LaLuSe3 (space group Pnma, no. 62); SG4 (remark: doubtful); conduction-band effective mass: 0.89 m₀
Mg4CdO5 (space group I4/m, no. 87); DFT-PBEsol; conduction-band effective mass: 0.30 m₀
W2Mo2S7Se (space group P3m1); HSE06+D3(BJ); conduction-band effective mass: 0.50 m₀
CsRbNa2Cd2O4 (space group Cm, no. 8); r2SCAN+D3(BJ); conduction-band effective mass: 0.32 m₀
Cs2TeO4 (space group I-42m); r2SCAN+D3(BJ)-ATM; conduction-band effective mass: 0.76 m₀
Ca2LaAgF8 (space group I4/mmm, no. 139); r2SCAN+D4; conduction-band effective mass: 0.62 m₀
Cs2PdH3Cl (space group Amm2, no. 38); DFT-r2SCAN; conduction-band effective mass: 0.45 m₀
Zn2CdHgS4 (space group P-42m, no. 111); DFT-PBEsol; conduction-band effective mass: 0.11 m₀
Ag2BiGaSe4 (space group I-4); DFT-PBEsol; conduction-band effective mass: 0.38 m₀
PN2F5 (space group Immm, no. 71); HSE06+D3(BJ); conduction-band effective mass: 1.26 m₀
ScInAl2N4 (space group C2/m); DFT-HSE06; conduction-band effective mass: 0.54 m₀
Cd3Zn2Se3STe (space group Cm, no. 8); DFT-PBEsol; conduction-band effective mass: 0.07 m₀